First-principles data

[PET-OMat-S (machine-learned potential)] ZnTi₃C [Pm3̄m]: K_0 = 144 GPa
[GFN1-xTB (tight binding)] Ga3AlN4 [P3m1], +1.2% biaxial strain in the (0001) plane: strain energy per atom = 2.398 meV atom⁻¹, mean in-plane stress (negative in compression) = 2.423 GPa
[r2SCAN] In₄GeSb₂Se [I4̄2m], fixed In₄GeSb₂Te cell (remark: without LO-TO splitting): maximum zone-center phonon frequency (no LO-TO splitting) = 209 1/cm
[OFR2] GaBa₂O₃Cl [P4/nmm]: reciprocal of the direction-averaged inverse hole effective mass = 1.644 m_0
[HSE06] SrCaO2 [P4/mmm]: ΔE_f = -2.83 eV/atom
[r²SCAN+rVV10] C₃IN [P2₁/m], P = 6 GPa: computed band gap = 2.41 eV
[HISS+SOC] Pd₂ScMg₂ [C2/m], uniaxial [001] strain of +0.8% (remark: doubtful: it relaxed to a cell whose proportions differ from the given one's by over 8%): computed band gap = 0.00 eV
[PET-OMAD-S (machine-learned potential)] Y5Mg [P-6m2]: K_0 = 35 GPa